Simulation summary

[r2SCAN] amorphous In-Ga-Zn oxide (In:Ga:Zn = 2:1:3), O atom (neighbours Zn at 1.92 Å (which has 4 O), Zn at 2.00 Å (4 O), Zn at 2.16 Å (4 O), In at 2.16 Å (5 O); 2.33 Å from the defect) at an O vacancy holding one H (charge +1; as H on metal; the missing O was bonded to 3 In and 1 Zn; nearest metals In at 2.0 Å, Zn at 2.3 Å, In at 2.4 Å, In at 2.5 Å and Zn at 2.8 Å) (remark: not checked against measurements; a learned potential made the glass; without the cell's charged background, about 0.2 eV higher per unit of positive charge; with the core hole its sign may differ): initial-state chemical shift of the O 1s binding energy from its mean in the defect-free film = -0.20 eV, initial-state oxygen 1s core-electron binding energy minus that of the same atom without the defect = 0.55 eV
[r2SCAN] amorphous In-Ga oxide (In:Ga = 1:2), O atom (bonded to 3 In and 1 Ga; to 2 In and 1 Ga without the defect; 3.14 Å from the defect) at interstitial H (charge -1; as a hydroxyl; nearest metals Ga at 2.5 Å, Ga at 2.5 Å, Ga at 2.5 Å, Ga at 2.6 Å and In at 2.8 Å) (remark: not checked against measurements; a learned potential made the glass; metals trap two of the electrons, and in HSE06 such forms are almost never as stable as charge +1; includes a lasting rearrangement of the glass; without the cell's charged background, about 0.2 eV higher per unit of positive charge; with the core hole its sign may differ): initial-state chemical shift of the O 1s binding energy from its mean in the defect-free film = -0.28 eV, initial-state oxygen 1s core-electron binding energy minus that of the same atom without the defect = -0.23 eV
[r2SCAN] amorphous In-Zn-O with In:Zn = 2:1, O atom (bonded to 3 In and 1 Zn; 3.01 Å from the defect) at an O vacancy (charge +2; the missing O was bonded to 3 In and 1 Zn; nearest metals Zn at 2.0 Å, In at 2.4 Å, In at 2.5 Å, In at 2.6 Å and In at 3.3 Å) (remark: not checked against measurements; a learned potential made the glass; without the cell's charged background, about 0.2 eV higher per unit of positive charge; with the core hole its sign may differ): initial-state chemical shift of the O 1s binding energy from its mean in the defect-free film = 0.60 eV, initial-state oxygen 1s core-electron binding energy minus that of the same atom without the defect = 0.55 eV
[r2SCAN] amorphous indium gallium zinc oxide with an atomic ratio of In:Ga:Zn = 3:2:1, O atom (bonded to 1 In and 2 Ga; 2.69 Å from the defect) at interstitial H (charge -1; as a hydroxyl; nearest metals Ga at 2.4 Å, Ga at 2.5 Å, Zn at 2.5 Å, In at 2.7 Å and In at 2.7 Å) (remark: not checked against measurements; a learned potential made the glass; it may ionize in a larger cell; metals trap two of the electrons, and in HSE06 such forms are almost never as stable as charge +1; without the cell's charged background, about 0.2 eV higher per unit of positive charge; with the core hole its sign may differ): initial-state chemical shift of the O 1s binding energy from its mean in the defect-free film = -0.20 eV, initial-state oxygen 1s core-electron binding energy minus that of the same atom without the defect = -0.59 eV
[r2SCAN] amorphous indium gallium zinc oxide with an atomic ratio of In:Ga:Zn = 2:3:1, O atom (bonded to 2 In and 1 Ga; 2.55 Å from the defect) at an O vacancy (charge +2; the missing O was bonded to 2 In, 1 Ga and 1 Zn; nearest metals In at 2.3 Å, Zn at 2.3 Å, In at 2.9 Å, Ga at 2.9 Å and Ga at 3.4 Å) (remark: not checked against measurements; a learned potential made the glass; without the cell's charged background, about 0.2 eV higher per unit of positive charge; with the core hole its sign may differ): initial-state chemical shift of the O 1s binding energy from its mean in the defect-free film = 0.15 eV, initial-state oxygen 1s core-electron binding energy minus that of the same atom without the defect = 0.26 eV
[r2SCAN] amorphous indium gallium zinc oxide with an atomic ratio of In:Ga:Zn = 10:1:1, O atom (bonded to 2 In and 1 Ga; 2.66 Å from the defect) at an O vacancy (charge +2; the missing O was bonded to 2 In and 1 Ga; nearest metals Ga at 2.1 Å, In at 2.4 Å, In at 2.4 Å, Zn at 2.9 Å and In at 3.5 Å) (remark: not checked against measurements; a learned potential made the glass; without the cell's charged background, about 0.2 eV higher per unit of positive charge; with the core hole its sign may differ): initial-state chemical shift of the O 1s binding energy from its mean in the defect-free film = -0.04 eV, initial-state oxygen 1s core-electron binding energy minus that of the same atom without the defect = 0.18 eV
[r2SCAN] amorphous Ga-Zn-O with Ga:Zn = 2:1, O atom (bonded to 2 Ga and 1 Zn; 3.07 Å from the defect) at an O vacancy (charge 0; the missing O was bonded to 2 Ga and 1 Zn; nearest metals Ga at 1.5 Å, Ga at 1.6 Å, Zn at 2.4 Å, Zn at 3.1 Å and Ga at 3.2 Å) (remark: not checked against measurements; a learned potential made the glass; with the core hole its sign may differ): initial-state chemical shift of the O 1s binding energy from its mean in the defect-free film = -0.21 eV, initial-state oxygen 1s core-electron binding energy minus that of the same atom without the defect = -0.32 eV
[r2SCAN] amorphous Ga-Zn-O with Ga:Zn = 5:1, O atom (bonded to 1 Ga and 3 Zn; 3.99 Å from the defect) at interstitial H (charge -1; as a hydroxyl; nearest metals Ga at 2.3 Å, Ga at 2.4 Å, Ga at 2.6 Å, Ga at 2.7 Å and Zn at 3.1 Å) (remark: not checked against measurements; a learned potential made the glass; metals trap two of the electrons; without the cell's charged background, about 0.2 eV higher per unit of positive charge; with the core hole its sign may differ): initial-state chemical shift of the O 1s binding energy from its mean in the defect-free film = -0.27 eV, initial-state oxygen 1s core-electron binding energy minus that of the same atom without the defect = 0.28 eV